First-principles data

formula  system  theory  remark  result
reaction of adsorbed cyclo[C(C(CH2)2)CHCHC(CH3)CHCH] with adsorbed O to adsorbed cyclo[C(C(CH2)2)CCHC(CH3)CHCH] and OH on Ru(10-15)  -  r2SCAN+rVV10//rev-vdW-DF2  the same calculation in rev-vdW-DF2 missed its lab check  activation barrier from the separately adsorbed reactants 1.82 eV
free-standing (110) slab of monoclinic (P21/c) ZrO2 with 8 cation layers  HF uptake: 3 per 39 Å² per face  r2SCAN+rVV10  not checked against measurements  effective coordination number in cation layer 1 (counted from the surface, mean of both faces) 6.4; effective coordination number in cation layer 2 (counted from the surface, mean of both faces) 6.7; effective coordination number in cation layer 3 (counted from the surface, mean of both faces) 6.7; effective coordination number in cation layer 4 (counted from the surface, mean of both faces) 6.7
hydrogenated amorphous silicon carbonitride (SiCN:H) with 39% H (modelled as Si36N22C28H54)  reaction Si-CH3 + CH3OH → Si-OCH3 + CH4 of one molecule with one Si-CH3 bond, at one 1.86 Å bond picked for a low transition state, with the attacked Si bonded to 2 N and 2 C, and the leaving C to 3 H and 1 Si at angles of 110°, 111° and 112° to the bond, in the product  r2SCAN+rVV10  the glass is a bond-switching model  Bader charge of the attacked Si 3.07 e; Bader charge of the molecule's O -1.39 e
amorphous InGaZnO4  O atom (bonded to 2 Ga and 2 Zn; 3.50 Å from the defect) at an O vacancy (charge +2; the missing O was bonded to 1 In, 2 Ga and 1 Zn; nearest metals Ga at 2.2 Å, Ga at 2.2 Å, In at 2.3 Å, Zn at 2.7 Å and In at 3.3 Å)  r²SCAN  not checked against measurements; a learned potential made the glass; without the cell's charged background, about 0.2 eV higher per unit of positive charge; with the core hole its sign may differ  initial-state O 1s binding-energy shift (relative to its element's mean in the defect-free film) 0.76 eV; initial-state O 1s binding-energy shift (relative to the same atom without the defect) 0.06 eV
the reaction SiBrI2* → SiBrI* + I* on Si-terminated TaSi2(10-12)  -  RPBE//rev-vdW-DF2  not checked against measurements; the surface itself rearranges  reaction energy (each species adsorbed separately) -0.20 eV
reaction [Ru(NH3)4(H2O)2]²⁺ + NH3 ⇌ [Ru(NH3)5(H2O)]²⁺ + H2O in aqueous solution  -  ωB97M-V/SMD//B3LYP-D4 with 12 explicit outer waters  this method missed its lab check; the method's mean absolute error on like measurements is 1.8 log units  log10 of the binding constant at 25 °C 5.6; standard Gibbs energy of reaction at 25 °C -32.2 kJ/mol
α-quartz SiO2(0001) surface with 9.7 geminal OH groups per nm²  etch step (*O)SiF3 + H2S(g) → *OH + SiF3(SH)(g) (H2S breaking the last Si-O back bond; once the site has reacted with 1 HF), A_cell = 1.44 nm²  transition-state theory on HSE06-D3(BJ)//r2SCAN+rVV10  r2SCAN+rVV10 missed its lab check on barriers  log10 of the rate of crossing the barrier in s⁻¹ (from the gas at 1 Torr, per free site, 25 °C) -24.2; log10 of the rate of crossing the barrier in s⁻¹ (from the gas at 1 Torr, per free site, 250 °C) -13.5; log10 of the rate of crossing the barrier in s⁻¹ (from the gas at 1 Torr, per free site, 600 °C) -7.6; log10 of the rate constant of crossing the barrier in s⁻¹ (from the adsorbed state, 25 °C) -20.8; log10 of the rate constant of crossing the barrier in s⁻¹ (from the adsorbed state, 250 °C) -7.3; log10 of the rate constant of crossing the barrier in s⁻¹ (from the adsorbed state, 600 °C) -0.1
MoO2(NH3)Cl2/β-Mo2N(001) (mixed Mo/N termination)  -  rev-vdW-DF2  -  longest Mo-O bond length within the adsorbate 1.88 Å